Simulation summary

Calculations on ordered Ba0.25Sr0.75S (space group Pm-3m) with PBEsol (remark: doubtful: it includes the strain energy of another functional's geometry) yield a mixing energy relative to SrS and BaS in the Fm-3m structure of 27.99 meV per atom.